{"compound": "aqueous-phase [Hf(C3H2O4)2(OH)(H2O)2]−", "system": "pentagonal bipyramidal, singlet, ligand bound by 4 carboxyl O; ligand, in any protonation state: malonate", "method": "ωB97M-V/SMD//B3LYP-D4 with no outer waters", "lowest Wiberg bond order from Hf to the ligand's carboxyl O": 0.47, "highest Wiberg bond order from Hf to the ligand's carboxyl O": 0.52, "Wiberg bond order from Hf to hydroxide": 0.89, "Wiberg bond order from Hf to water": 0.34}